At the DFT-r2SCAN level, wurtzite ZnO co-doped with Li (16.7% of cation sites) and In (16.7% of cation sites) (zero external stress, random alloy modelled by one Zn32Li8In8O48 SQS) (remark: not checked against measurements) shows an a-axis length of 3.294 Å and a unit-cell parameter c of 5.158 Å.